Simulation summary

InGaZnO4 in a low-density amorphous state at 5.53 g/cm³, O atom (neighbours In at 2.08 Å (which has 4 O), In at 2.18 Å (5 O), In at 2.28 Å (6 O), In at 2.33 Å (5 O); 2.65 Å from the defect) at an O vacancy (charge +2; the missing O was bonded to 3 In and 1 Ga; nearest metals In at 1.7 Å, Ga at 2.5 Å, In at 2.5 Å, In at 2.6 Å and Zn at 3.0 Å), 1 eV broadening applied, energy calibrant: measured ZnO peak by r2SCAN with a full core hole (remark: not checked against measurements; a learned potential made the glass; includes a lasting rearrangement of the glass) => O K-edge absorption intensity at the top of peak 1 of 4 (as a cross section) 1.02 Mb, σ_peak (O K-edge, 2nd of 4 peaks) 0.75 Mb, photoabsorption cross-section σ at the 3rd of 4 O K-edge peaks 0.77 Mb, O K-edge absorption cross section at the 4th of 4 peaks 0.36 Mb